First-principles data

Sr- and Nb-codoped o-HfO₂ (Pca2₁), Sr at 3.12% and Nb at 6.25% of the cation sublattice (0 GPa, Hf₂₉Nb₂SrO₆₄ quasirandom supercell, single configuration) was studied in r2SCAN+rVV10, where its Born effective charge Z* of Nb (average) equals 6.17 e, its Born effective charge Z* of Hf (average) equals 5.23 e, its Born effective charge Z* of Sr (average) equals 2.64 e and its Born effective charge Z* of O (average) equals -2.60 e.